Calculated properties

Mn5Ge (Cmmm)
functional: r2SCAN
volume: 13.9 Å³/atom

BiSb (R3m), no spin
functional: r2SCAN+rVV10
density: 8.28 g/cm³
cohesive energy: 2.69 eV/atom
states at Fermi level: 0.021 per eV per atom
measured: BiSb (R-3m): density = 8.392 g/cm³ (284.15 K, specific gravity of Bi-Sb alloy)

Cs4(OH)I3 (P4mm)
functional: HSE06
calculated least direct gap: 4.32 eV

Li2Mg2Rh2B (I4/mmm)
functional: r2SCAN
formation energy: -0.35 eV/atom

Ca3RuCu2 (P2_1/m)
functional: r2SCAN
calculated band gap: 0.00 eV

ScZn2Ge3 (R-3m)
functional: r2SCAN
volume: 19.4 Å³/atom

Mo5O14Cl2 (P2_1)
functional: HSE06
calculated band gap: 2.79 eV

Cs4Au3Sn (I-43m)
functional: r2SCAN
formation energy: -0.33 eV/atom

Tl2MoO6 (P2/c)
functional: r2SCAN
density: 8.30 g/cm³
cohesive energy: 4.35 eV/atom

MgTi2CN2 (P-3m1)
functional: r2SCAN
formation energy: -1.34 eV/atom

V8WGe (I41/a), (121) surface
functional: r2SCAN
work function: 4.32 eV

Lu2Cr7N9 (R-3)
functional: HSE06
largest atomic moment: 2.49 μB
magnetisation: 0.00 T
lead of parallel spins over the best other order: -159 meV per magnetic atom

CoPdZrO6 (P4_2nm)
functional: r2SCAN+U
volume: 10.7 Å³/atom

La2Ni17 (P6/mmm)
functional: r2SCAN
formation energy: -0.04 eV/atom

BiSc3Te6 (Fdd2)
functional: r2SCAN+rVV10
volume: 31.4 Å³/atom

NbMn3Al8 (Pmmm), no spin
functional: r2SCAN
volume: 13.8 Å³/atom

Hf5Nb3 (Immm)
functional: r2SCAN
density: 11.74 g/cm³
energy above competing phases: 49 meV/atom
cohesive energy: 6.34 eV/atom
states at Fermi level: 1.19 per eV per atom

ClF (P2_1/c)
functional: HSE06
calculated band gap: 3.71 eV

Ti2Ta5Mn (Pn-3m)
functional: r2SCAN
largest atomic moment: 3.45 μB
magnetisation: 0.00 T
size of the spin polarisation at Fermi level: 0.00 %
lead of parallel spins over the best other order: -150 meV per magnetic atom

CuRuO5 (I4/mmm)
functional: r2SCAN+rVV10
formation energy: -0.43 eV/atom

LiNi3O4 (Cmmm), (021) surface
functional: r2SCAN
surface energy: 0.88 J/m2

Be2ZnP2 (P-4m2)
functional: r2SCAN
formation energy: -0.31 eV/atom

Sr2LaCoO5 (Pmma)
functional: r2SCAN+U
density: 6.02 g/cm³
energy above competing phases: 13 meV/atom

Ba4Ni2ScRuO12 (R3m)
functional: r2SCAN+U
gain of a spin spiral over the lowest collinear order: 1.4 meV per magnetic atom
twist of the spin spiral: 209 ° per nm
period of the spin spiral: 17 Å
angle from collinear of the spiral's nearest spins that turn: 60 °